Task: estimate the DFT-r2SCAN result for Au2 C3 In2 (R3m, No. 160).
Answer: cell volume per atom 16.8 Å³/atom